low-cristobalite SiO2(101) (single-silanol coverage: 4.9 nm⁻²), band of the antisymmetric N-C stretch of CH3 bonded to N (mixed with the rock of CH3 bonded to N; the lower in wavenumber of 2 such; one mode per cell) at the reacting site after the step O-H* + HfCp(NMe2)3 → O-Hf(NMe2)3* + CpH, simulation cell of 1.6 nm²; r²SCAN+rVV10 (remark: the product may have lower forms); d_avg of the bonds involved in the stretching mode: 1.467 Å; k_∥ (Cartesian, interatomic, along the bond): 18.5 eV/Å²; relative contribution of the named vibration to the band: 51 %